Crystal  Symmetry  Functional  Remark  E_form [eV atom⁻¹]  expt.
CdSiAs2  Amm2  PBEsol  -  0.04  CdSiAs2 (I-42d): formation enthalpy -74.5 kJ/mol
MnPt15  Pm-3m, cubic  LAK  doubtful: it includes the strain energy of another functional's geometry  -0.02  -
Sc2O  P63mc, hexagonal  MS-B86bl  -  -1.85  -
Ti4ZnCd  Pmmn  MACE-MPA-0 (machine-learned potential)  -  -0.10  -